scalar-relativistic CCSD(T) gives the Nb–Os pair (neutral atoms, isolated) (lowest-energy electronic solution found, head-on encounter, energy as E_CM) (remark: not checked against measurements; lacks spin-orbit coupling, which matters here; less sure, as one determinant describes the pair poorly) a distance of closest approach at 1 eV of 1.626 Å.
rev-vdW-DF2 gives an ordered monolayer of the phosphonic acid C2H7O3P (R-PO(OH)2 → RPO3H* + ½ H2, R = ethyl) on bare Mo(110) surface (4.09 molecules/nm², 2 per cell) (remark: this kind of calculation missed its lab check) a film thickness from the topmost atom of the uncoated substrate to the topmost atom of the monolayer, ignoring hydrogen of 5.0 Å.
ωB97M(2) with measured sublimation enthalpies and rev-vdW-DF2's formation energy of the solid gives the reaction W(CH3)6(g) + 2 SiH4(g) → WSi2(s) + 4 H2(g) + 6 CH3(g) (remark: the same calculation in ωB97M-V missed its lab check) an enthalpy change of the reaction at 298 K of 5.55 eV.
r2SCAN meta-GGA predicts that an O atom (bonded to 1 Ga and 2 Zn; 3.26 Å from the defect) at an O vacancy (charge 0; the missing O was bonded to 1 Ga and 2 Zn; nearest metals Ga at 1.5 Å, Zn at 1.7 Å, Zn at 2.8 Å, In at 3.1 Å and Ga at 3.6 Å) in underdense amorphous InGaZnO4 of density 4.75 g/cm³ (remark: such values missed their lab check; a learned potential made the glass) has an electric quadrupole coupling constant C_Q of the O-17 nucleus of 4.70 MHz and an EFG asymmetry parameter η of 0.61.
scalar-relativistic ωB97M-V predicts that the F–Hf pair (neutral atoms, isolated) (lowest-energy electronic solution found, head-on encounter, energy as E_CM) (remark: not checked against measurements; lacks spin-orbit coupling, which matters here) has a distance of closest approach at 1 eV of 1.388 Å, a distance of closest approach at 3 eV of 1.351 Å, a distance of closest approach at 10 eV of 1.257 Å, a distance of closest approach at 30 eV of 1.105 Å and a distance of closest approach at 100 eV of 0.888 Å.
r²SCAN+rVV10 gives one CO2 molecule in hydrogenated amorphous silicon carbonitride (SiCN:H) with 21% H (modelled as Si46N32C26H28) (at one cell's lowest site, centred 2.38 Å from the nearest atom of the undisturbed glass, closest contact O to H 2.24 Å) (remark: not checked against measurements; the glass is a bond-switching model; for the intact gas, which may also react with the glass) a dissolution energy (referenced to the free gas, negative if favorable) of -0.44 eV and a ZPE correction to E_sol of 0.03 eV.
PBE0-D3(BJ)//ωB97X-D3(BJ) gives gaseous Ru(dmbd) (name: (2,3-dimethylbutadiene)ruthenium) (remark: not checked against measurements) a vertical IE of 6.10 eV, a first adiabatic ionization energy of 5.99 eV, an electron affinity (vertical) of 0.34 eV, an adiabatic electron affinity (EA_a) of 0.38 eV and a VDE of the anion of 0.36 eV.
scalar-relativistic Hartree-Fock gives an isolated pair of neutral Co and Pb atoms (lowest electronic state found, relative to the separate atoms) (remark: not checked against measurements; lacks spin-orbit coupling, which matters here) an interatomic potential at 1 Å of 196.7 eV, an interatomic potential at 1.1 Å of 129.0 eV, an interatomic potential at 1.2 Å of 85.43 eV, an interatomic potential at 1.3 Å of 56.93 eV, an interatomic potential at 1.4 Å of 37.63 eV and an interatomic potential at 1.5 Å of 25.16 eV.
r2SCAN meta-GGA gives cleavage on the (110) plane of cobalt disilicide (CoSi2) (Fm-3m) (fluorite structure, cleaved between atomic layers 1.88 Å apart, both surfaces terminated by Co and Si) a normal traction T_n at rigid opening δ = 0.15 Å of 18.9 GPa, a normal traction T_n at rigid opening δ = 0.3 Å of 28.4 GPa, a normal traction T_n at rigid opening δ = 0.45 Å of 31.4 GPa, a normal traction T_n at rigid opening δ = 0.49 Å of 31.2 GPa, a normal traction T_n at rigid opening δ = 0.6 Å of 30.7 GPa and a normal traction T_n at rigid opening δ = 0.8 Å of 26.5 GPa.
RPBE//r²SCAN+rVV10 gives the ligand transfer O* + Hhfac → O-H* + hfac*, which hands hfac to a top Al atom (originally bonded to 3 O) on bare (0001) face of alpha-phase Al2O3 (in-plane supercell area: 1.37 nm2) (remark: not checked against measurements) a ΔE from the separated reactants to the product of -0.45 eV and a reaction energy (from the separated reactants to the product, in the surface's lowest form found) of -1.60 eV.
transition-state theory on HSE06-D3(BJ)//r²SCAN+rVV10 gives the reaction Mo(CO)6 → Mo(CO)5* + CO at a full inhibitor layer of 1,3-dimethylimidazol-2-ylidene (bound by IMe + H* → C5H9N2*; 0.7 per nm²) on amorphous SiO2 surface with an OH density of 4.1 nm⁻² (lateral cell area 1.45 nm², under 10 Pa of gas) (remark: not checked against measurements; an unconfirmed saddle; one patch of a glass that a learned potential made; the slab has a lower form; with estimated vibrations) a common logarithm of the net per-site reaction rate in s⁻¹ at 150 °C, competition from other reactions ignored of -6.8, a common logarithm of the net per-site reaction rate in s⁻¹ at 250 °C, competition from other reactions ignored of -5.6 and a common logarithm of the net per-site reaction rate in s⁻¹ at 350 °C, competition from other reactions ignored of -4.7.
r²SCAN molecular dynamics gives one impact of a neutral 15 eV He atom on clean W(100) surface (incident along the normal, on a line that passes 0.55 Å from W at the top and 1.49 Å from W 1.5 Å below the top, slab at 0 K) (remark: not checked against measurements; one trajectory, not a mean) a no. of slab bonds still broken at the end of 0.00.
DFT (PBEsol) predicts that vacancy-compensated Ti-doped zinc-blende Al0.67Sc0.33N (Ti on 6.25% and vacancies on 2.08% of cation sites) (σ = 0, single SQS configuration, Al28Sc16Ti3N48) (remark: not checked against measurements) has a relative energy with respect to the wurtzite phase of 123.2 meV per formula unit.
harmonic transition-state theory on optB88-vdW//rev-vdW-DF2 predicts that the reaction SiF3CH3* → CH3* + SiF3* on Si-terminated MnP-type RhSi(011) (axes b < a < c) (remark: the same calculation in rev-vdW-DF2 missed its lab check on barriers) has a log10(k_f/s⁻¹) at 200 °C of -5.4, a log10(k_f/s⁻¹) at 300 °C of -2.4, a log10(k_f/s⁻¹) at 400 °C of -0.3, a common logarithm of the rate constant of the back reaction in s⁻¹ per site, at 300 °C and unit coverages of -8.6 and a log10 of the reaction probability per gas-surface collision at 300 °C of -14.5.
r2SCAN meta-GGA predicts that an O atom (bonded to 3 Ga; 3.24 Å from the defect) at interstitial H (charge +1; as a hydroxyl; nearest metals Ga at 2.4 Å, In at 2.6 Å, Ga at 2.9 Å, In at 3.0 Å and In at 3.2 Å) in amorphous oxide of In and Ga in the atomic ratio 1:1 (remark: such values missed their lab check; a learned potential made the glass) has an electric quadrupole coupling constant C_Q of the O-17 nucleus of 4.25 MHz and an EFG asymmetry parameter η of 0.68.
ωB97X-D3(BJ) gives gaseous CuCl(N2)⁺ (doublet, cation of: chloro(dinitrogen)copper) a vibrational wavenumber in the harmonic approximation (mode 1 out of 6, lowest first) of 17 cm⁻¹, a vibrational wavenumber in the harmonic approximation (mode 2 out of 6, lowest first) of 225 cm⁻¹, a vibrational wavenumber in the harmonic approximation (mode 3 out of 6, lowest first) of 229 cm⁻¹, a vibrational wavenumber in the harmonic approximation (mode 4 out of 6, lowest first) of 274 cm⁻¹, a vibrational wavenumber in the harmonic approximation (mode 5 out of 6, lowest first) of 376 cm⁻¹ and a vibrational wavenumber in the harmonic approximation (mode 6 out of 6, lowest first) of 2517 cm⁻¹.